{"formula": "chalcopyrite-type CuPN₂", "case": "-1.6% strain applied along the [001] axis", "xc": "PET-OMat-S (machine-learned potential)", "V/N [Å3/atom]": 10}